Computed values

compound  symmetry  system  functional  remark  result
CoSi  Pnma  (100) surface, 5.3 Å slab  rMS-RPBEl  -  density of states within about 0.2 eV of the Fermi energy 0.458 states/eV per atom; spin polarization near EF -24.44 %; largest single-site spin moment (m_max) 1.144 Bohr magnetons
ZrSnO4  I-4m2  (100) surface, 4.0 Å film  DFT-LDA  doubtful: it includes the strain energy of another functional's geometry  γ_surf 1.11 J/m^2
Ga7AlAs7Sb  R3m  neutral Ga-on-As antisite (site 5 of 7), 48-atom cell, from the pure elements  DFT (PBEsol)  -  formation energy E_f 1.89 eV
BaLi2SiTe4  I-42m  -  DFT (PBEsol)  -  bulk modulus K 29 GPa
CoMoSi  Pnma  -  TM  -  density of states within about 0.4 eV of the Fermi energy 0.814 states/eV per atom
OsZr4  P-1  -  DFT (r2SCAN)  -  bulk modulus K 115 GPa
Hg5S2Te3  I-4m2  (100) surface, 6.7 Å film  DFT (r2SCAN)  doubtful: the cell's symmetry or starting geometry may have kept it from a lower structure  γ_surf 0.18 J/m^2
Al2NbTi3N2  P3m1  -  hybrid DFT (HSE06)  -  density of states within about 0.4 eV of the Fermi energy 0.341 states/eV per atom
Ga2CuAgTeSe3  P1  -  hybrid DFT (HSE06)  -  elastic Debye temperature θD 234.6 K
PbCdKCs  Ama2  In substitutional on Pb, substitution level 1/8  hybrid DFT (HSE06)  -  total spin moment ms of the cell 1 Bohr magnetons; largest single-site spin moment (m_max) 0.150 Bohr magnetons
RuFe5Ti3Si3  Imm2  -  DFT (r2SCAN)  -  volume per atom 11.6 Å³/atom
Ni3PtFe3Mn  Imm2  -  DFT (PBEsol)  -  magnetic moment 1.52 μB/atom
Zr2WTiTe8  C2/m  -  rev-vdW-DF2  -  density of states within about 0.4 eV of the Fermi energy 0.571 states/eV per atom
AgRh2Zr2  P4/mbm  -  DFT (PBEsol)  without LO-TO splitting  highest phonon wavenumber at q = 0 (without LO–TO splitting) 233 cm^-1
Mg2Cu3P  P63/mmc  Ag substituting for Mg, 1 in 12  r²SCAN+D3(BJ)  -  substitution energy 0.41 eV
Ni3S2  R32  -  DFT (PBEsol)  -  density of states within about 0.2 eV of the Fermi energy 0.385 states/eV per atom